DFT results

At the r²SCAN level, Ir_In in ordered In0.125Al0.875N (Cm) (alloy with an ordered atomic arrangement) (remark: the spin is unsure) shows an Ir local moment for q = 0 (PAW sphere) of 1.08 μB, an Ir local moment for q = -1 (PAW sphere) of 1.70 μB and an Ir local moment for q = -2 (PAW sphere) of 1.14 μB.

According to r²SCAN, Ir_Li in ferroelectric LiNbO3 (R3c) (remark: the spin is unsure) has an Ir local moment for q = +6 (PAW sphere) of 0.99 μB, an Ir local moment for q = +5 (PAW sphere) of 1.52 μB, an Ir local moment for q = +4 (PAW sphere) of 1.16 μB and an Ir local moment for q = +3 (PAW sphere) of 0.66 μB.